Simulation summary

At the HSE06 hybrid DFT level, the (100) In₂PAs surface in Pmn2₁ (8.6-Å-thick slab) shows a computed Eg (direct) of 1.645 eV. According to DFT (PBEsol), the (100) HfGeO₄ surface in Cmmm (12.9-Å-thick slab) has a computed Eg (direct) of 1.207 eV. According to HSE06@PBE, a sheet of W2SSe2Te in Cm (1 layer) has a computed Eg (direct) of 1.920 eV. At the PBE0@PBE level, the (100) LaSi₂NbO₈ surface in I4̄m2 (10.4-Å-thick slab) shows a computed Eg (direct) of 5.085 eV.